DFT results

Task: estimate the r2SCAN+SOC result for indium sulfide (In2S3) [Imm2].
Answer: undoped carriers of each sign (900 K) 2.9e+16 per cm³

Task: estimate the r2SCAN result for GeMg2N4Sn [Pmn21].
Answer: highest phonon frequency 773 cm-1, highest longitudinal phonon frequency at gamma 773 cm-1, mean phonon frequency 419 cm-1, Debye temperature of the mean phonon frequency 804 K, widest phonon gap 59 cm-1 and zero point energy 78.0 meV/atom